Simulation summary

## Cu₂TaNb₃Sb₆ (Fmm2)
DFT (r2SCAN) results
mean nearest-neighbour (NN) distance of tantalum for a coordination number of 9: 2.879 angstrom